Simulation summary

Task: estimate the r2SCAN+rVV10 result for an antiparallel bilayer of HfS2 on H-MoTe2 with its upper layer shifted 5/12 of the cell's long diagonal from AbA AcB stacking (sites lettered from the bottom, anions in capitals, strained to a common lattice, AbA BaC is at 1/3) (remark: not checked against measurements; rough, as the gap is nearly or fully closed).
Answer: energy measured from that of the AbA BaC registry 6.15 meV per unit cell, interlayer separation measured between the facing planes of atoms 3.394 Å and change in electrostatic potential from the bottom vacuum to the top vacuum -115.8 mV